## InAs (F-43m), in tension along [100], other stresses relaxed
DFT (r2SCAN) results
Young's modulus (at small strain): 51 GPa

## SiC (F4̄3m), under [100] uniaxial tensile stress
DFT (r2SCAN) results
Young's modulus (at small strain): 350 GPa

## Ta (Im3̄m), under [110] uniaxial compressive stress
DFT (r2SCAN) results
Young's modulus (at small strain): 180 GPa

## NiSi (Pnma), structure type: MnP, cell edges: b < a < c, loading: [100] compression, stress state: uniaxial
DFT (r2SCAN) results
Young's modulus (at small strain): 183 GPa